DFT results

Calculations on Sr2Ag3Al (Cm) with DFT-r2SCAN yield a calculated density of 5.74 g/cm^3, a ΔE vs. competing phases of 20 meV/atom, an E_coh of 2.90 eV atom⁻¹ and a DOS at EF of 0.62 per eV per atom. Calculations on MgInAlS4 (I-4) with r2SCAN+rVV10 yield a calculated density of 2.95 g/cm^3, a ΔE vs. competing phases of 34 meV/atom and an E_coh of 4.13 eV atom⁻¹. Calculations on ThNbC2 (Pnma) with r2SCAN+rVV10 yield a calculated density of 9.65 g/cm^3, a ΔE vs. competing phases of -7 meV/atom, an E_coh of 7.67 eV atom⁻¹ and a DOS at EF of 0.31 per eV per atom. With DFT-r2SCAN, we obtain for PtAlO4 (I41md) a calculated density of 8.03 g/cm^3, a ΔE vs. competing phases of 13 meV/atom and an E_coh of 5.12 eV atom⁻¹. Calculations on WSi (P213) with DFT-r2SCAN yield a calculated density of 12.28 g/cm^3, a ΔE vs. competing phases of 77 meV/atom, an E_coh of 6.48 eV atom⁻¹ and a DOS at EF of 0.52 per eV per atom. With r2SCAN+rVV10, we obtain for Ag2SbSe3 (Pnma) a calculated density of 7.05 g/cm^3, a ΔE vs. competing phases of 14 meV/atom, an E_coh of 3.05 eV atom⁻¹ and a DOS at EF of 0.44 per eV per atom. Calculations on Rb2S3 (Cmc21) with r2SCAN+rVV10 yield a calculated density of 3.01 g/cm^3, a ΔE vs. competing phases of -43 meV/atom and an E_coh of 3.15 eV atom⁻¹. Measurements on it find a density of 2.68 g/cm³. Calculations on SrTeO4 (Pbcn) with r2SCAN+rVV10 yield a calculated density of 5.07 g/cm^3, a ΔE vs. competing phases of -90 meV/atom and an E_coh of 4.66 eV atom⁻¹. Calculations on MgBe2Te3 (Cmc21) with DFT-r2SCAN yield a calculated density of 4.53 g/cm^3, a ΔE vs. competing phases of 34 meV/atom and an E_coh of 3.32 eV atom⁻¹. With r2SCAN+rVV10, we obtain for Sn4Sb2P (R-3m) a calculated density of 6.58 g/cm^3, a ΔE vs. competing phases of 24 meV/atom, an E_coh of 3.29 eV atom⁻¹ and a DOS at EF of 0.30 per eV per atom. Calculations on ordered Ga0.875Al0.125As (F-43m) with DFT-r2SCAN yield a calculated density of 5.08 g/cm^3, a ΔE vs. competing phases of 1 meV/atom and an E_coh of 3.38 eV atom⁻¹. Calculations on Mg4Pd3Cu (R-3m) with DFT-r2SCAN yield a calculated density of 6.37 g/cm^3, a ΔE vs. competing phases of 20 meV/atom, an E_coh of 3.43 eV atom⁻¹ and a DOS at EF of 0.33 per eV per atom. With r2SCAN+rVV10, we obtain for ThP2S6 (P42/m) a calculated density of 3.43 g/cm^3, a ΔE vs. competing phases of -29 meV/atom and an E_coh of 4.53 eV atom⁻¹. Calculations on Li3CdIn (R3m) with DFT-PBEsol yield a calculated density of 4.56 g/cm^3, a ΔE vs. competing phases of 5 meV/atom and a DOS at EF of 0.29 per eV per atom. With r2SCAN+U, we obtain for SrV3O8 (C2/c) a calculated density of 3.64 g/cm^3 and a ΔE vs. competing phases of 1 meV/atom. Calculations on L-Mg2NF with DFT-r2SCAN yield a calculated density of 3.10 g/cm^3, a ΔE vs. competing phases of 4 meV/atom and an E_coh of 4.29 eV atom⁻¹. In the lab, Mg2NF (I41/amd) shows a density of 3.07 g/cm³ (tetragonal, X-ray density, powder X-ray diffraction). With DFT-r2SCAN, we obtain for Hf2MoPd (P4/mmm) a calculated density of 12.86 g/cm^3, a ΔE vs. competing phases of -28 meV/atom, an E_coh of 6.07 eV atom⁻¹ and a DOS at EF of 0.61 per eV per atom. Calculations on Sc2GeO2 (I4/mmm) with r2SCAN+rVV10 yield a calculated density of 4.13 g/cm^3, a ΔE vs. competing phases of 251 meV/atom, an E_coh of 6.24 eV atom⁻¹ and a DOS at EF of 0.24 per eV per atom. With DFT-r2SCAN, we obtain for PrCuZn (Pnma) a calculated density of 7.38 g/cm^3, a ΔE vs. competing phases of 7 meV/atom and a DOS at EF of 0.59 per eV per atom. Calculations on wurtzite BP with r2SCAN+rVV10 yield a calculated density of 2.98 g/cm^3, a ΔE vs. competing phases of 14 meV/atom and an E_coh of 5.41 eV atom⁻¹. In experiments on BP (cubic, F-43m), the density is 2.97 g/cm³. In experiments on BP (zincblende, F-43m), the cohesive energy is 5.2 eV per atom. Calculations on LiZrAs (P4/nmm) with r2SCAN+D4 yield a calculated density of 5.68 g/cm^3, a ΔE vs. competing phases of 22 meV/atom and a DOS at EF of 0.43 per eV per atom. With optB86b-vdW, we obtain for KIrSi (P4/nmm) a calculated density of 6.27 g/cm^3, a ΔE vs. competing phases of 9 meV/atom and a DOS at EF of 0.14 per eV per atom. With DFT-r2SCAN, we obtain for HfCu4Ag (F-43m) a calculated density of 10.96 g/cm^3, a ΔE vs. competing phases of -21 meV/atom, an E_coh of 4.30 eV atom⁻¹ and a DOS at EF of 0.58 per eV per atom. Calculations on ordered GeSe0.5S0.5 (Pmc21) with r2SCAN+D4 yield a calculated density of 4.70 g/cm^3 and a ΔE vs. competing phases of 23 meV/atom. Calculations on Fe2(PO4)Cl (C2/c) with r2SCAN+U yield a calculated density of 3.67 g/cm^3 and a ΔE vs. competing phases of -7 meV/atom. Calculations on RaPtS2 (Cmcm) with r2SCAN+U yield a calculated density of 7.33 g/cm^3 and a ΔE vs. competing phases of 61 meV/atom. With DFT-r2SCAN, we obtain for Sc4S3 (I-43d) a calculated density of 3.90 g/cm^3, a ΔE vs. competing phases of 185 meV/atom, an E_coh of 5.19 eV atom⁻¹ and a DOS at EF of 0.28 per eV per atom. With DFT-PBEsol, we obtain for LiPtGe (Pnma) a calculated density of 9.56 g/cm^3, a ΔE vs. competing phases of 19 meV/atom and a DOS at EF of 0.34 per eV per atom. With r2SCAN+rVV10, we obtain for AgPbSbS3 (P21/c) a calculated density of 6.17 g/cm^3, a ΔE vs. competing phases of 7 meV/atom and an E_coh of 3.44 eV atom⁻¹. Measurements on it find a density of 6.27 g/cm³ (freieslebenite, monoclinic, calculated from X-ray cell). Calculations on Nb2S (C2/m) with DFT-r2SCAN yield a calculated density of 6.83 g/cm^3, a ΔE vs. competing phases of 16 meV/atom, an E_coh of 6.05 eV atom⁻¹ and a DOS at EF of 0.55 per eV per atom. Calculations on Ga2GeO5 (Pnnm) with DFT-r2SCAN yield a calculated density of 4.94 g/cm^3, a ΔE vs. competing phases of 14 meV/atom and an E_coh of 4.94 eV atom⁻¹. As measured, it has a density of 4.98 g/cm³. Calculations on CsAsCl4 (P21/c) with DFT-r2SCAN yield a calculated density of 2.92 g/cm^3, a ΔE vs. competing phases of 59 meV/atom and an E_coh of 2.76 eV atom⁻¹.